We ran HSE06 + SOC on electrons in the conduction band of selenium monosulfide (SeS) [C2] and found that its S (900 K, doping 1e+18 cm⁻³) is -754 μV/K, its S (900 K, doping 1e+19 cm⁻³) is -556 μV/K, its S (900 K, doping 1e+20 cm⁻³) is -359 μV/K and its S (900 K, doping 1e+21 cm⁻³) is -175 μV/K.

We ran DFT (r2SCAN) on Ca5ZnO6 [C2/m] and found that its formation energy from the elements is -2.90 eV atom⁻¹.

When GeSiS4 [I-4] is calculated with DFT (r2SCAN), the optical permittivity ε_opt is 5.15, the ionic part of the relative permittivity is 2.48, the index of refraction is 2.27, the birefringence δ is 0.042, the reflectance in the transparent region below the gap is 0.151 and the electronic polarizability is 19.4 Å³ per formula unit.

We ran DFT (r2SCAN) on LaAs2P [Pm] (temperature: 600 K) and found that its median free path ℓ of the phonons that carry heat is 15 nm, its median group speed of heat-conducting phonon modes is 2.2 km s⁻¹ and its median lifetime of heat-carrying phonons is 6.2 ps.